Simulation summary

Within r²SCAN+rVV10, initially bare anatase TiO2(001), after replacing 7.0 O per nm² by S (1.28 nm² cell) (remark: the starting surface has a lower form) is found to have a mean Bader charge before the modification (surface Ti bonded to 2 S of the added atoms) of 2.29 e, a mean Bader charge after the modification (surface Ti bonded to 2 S of the added atoms) of 2.09 e, a mean length of the intact back bonds to O before the modification (surface Ti bonded to 2 S of the added atoms) of 1.932 Å and a mean length of the intact back bonds to O after the modification (surface Ti bonded to 2 S of the added atoms) of 1.943 Å.